First-principles data

Task: estimate the r2SCAN-D4//ωB97X-D3(BJ) result for the gas-phase dissociation HfCpMe3 → HfCpMe2 + CH3 (remark: not checked against measurements).
Answer: bond dissociation energy D_0 3.17 eV

Task: estimate the B2GP-PLYP-D3(BJ)//ωB97X-D3(BJ) result for the gas-phase dissociation C3H8 → nPr + H (parent molecule: propane) (remark: not checked against measurements).
Answer: bond dissociation energy D_0 4.20 eV

Task: estimate the r2SCAN-D4//ωB97X-D3(BJ) result for the gas-phase dissociation GaMeF → GaF + CH3 (remark: not checked against measurements).
Answer: bond dissociation energy D_0 0.75 eV

Q: What does r2SCAN-D4//ωB97X-D3(BJ) give for the gas-phase dissociation ScCl2(SMe) → ScCl(SMe) + Cl (remark: not checked against measurements)?
A: The bond dissociation energy D_0 is 5.40 eV.

Task: estimate the PBE0-D3(BJ)//ωB97X-D3(BJ) result for the gas-phase dissociation GeCl3(dmp) → GeCl3 + dmp (dmp: 3-dimethylaminopropyl) (remark: not checked against measurements).
Answer: bond dissociation energy D_0 3.27 eV

Task: estimate the PBE0-D3(BJ)//ωB97X-D3(BJ) result for I atom loss from gaseous BFI to form BF (remark: not checked against measurements).
Answer: bond dissociation energy D_0 1.62 eV

Q: What does PBE0-D3(BJ)//ωB97X-D3(BJ) give for the gas-phase dissociation SiMe2(iPr) → SiMe2 + iPr (remark: not checked against measurements)?
A: The bond dissociation energy D_0 is 2.44 eV.

Task: estimate the B2GP-PLYP-D3(BJ)//ωB97X-D3(BJ) result for Cl atom loss from gaseous CClI₃ to form CI₃ (remark: not checked against measurements).
Answer: bond dissociation energy D_0 2.77 eV